Computed values

When the reaction HfCpCl3 → Hf(C5H5)Cl2* + Cl* (HfCpCl3 = trichloro(cyclopentadienyl)hafnium) at a full inhibitor layer of butanethiol (bound by BuSH → C4H9S* + ½ H2; 6.1 per nm²), less one molecule per cell, on clean Cu(111) surface (at a gas pressure of 10 Pa, in a 1.48 nm² simulation cell) is calculated with transition-state theory on optB88-vdW//r²SCAN+rVV10 (remark: not checked against measurements; with estimated vibrations), the log10 of the rate constant of the reaction from the adsorbed state in s⁻¹ (250 °C) is -14.3.